formula & system & theory & remark & initial-state Ga 1s binding-energy shift (relative to its element's mean in the defect-free film) [eV] & initial-state Ga 1s binding-energy shift (relative to the same atom without the defect) [eV] \\
\hline
In-Ga-O in the amorphous phase (In:Ga at. ratio 1:5) & Ga atom (bonded to 4 O; 3.84 Å from the defect) at an O vacancy (charge 0; the missing O was bonded to 3 Ga; nearest metals Ga at 1.5 Å, Ga at 1.5 Å, Ga at 3.4 Å, Ga at 3.7 Å and Ga at 3.7 Å) & DFT-r2SCAN & not checked against measurements; a learned potential made the glass; includes a lasting rearrangement of the glass; with the core hole its sign may differ & 0.64 & 0.55 \\
amorphous Ga-Zn oxide (Ga:Zn = 5:1) & Ga atom (bonded to 4 O and 1 H; to 4 O without the defect; 1.57 Å from the defect) at an O vacancy holding one H (charge +1; as H on metal; the missing O was bonded to 3 Ga; nearest metals Ga at 1.6 Å, Ga at 1.9 Å, Ga at 2.3 Å, Ga at 3.2 Å and Ga at 3.6 Å) & DFT-r2SCAN & not checked against measurements; a learned potential made the glass; includes a lasting rearrangement of the glass; without the cell's charged background, about 0.2 eV higher per unit of positive charge; with the core hole its sign may differ & 0.65 & 0.53 \\
amorphous In-Ga-Zn oxide (In:Ga:Zn = 1:4:1) & Ga atom (bonded to 4 O; 2.98 Å from the defect) at an O vacancy (charge +2; the missing O was bonded to 3 Ga; nearest metals Ga at 1.6 Å, Ga at 2.3 Å, Ga at 3.0 Å, Ga at 3.2 Å and Ga at 3.3 Å) & DFT-r2SCAN & not checked against measurements; a learned potential made the glass; includes a lasting rearrangement of the glass; without the cell's charged background, about 0.2 eV higher per unit of positive charge; with the core hole its sign may differ & -0.03 & -0.02 \\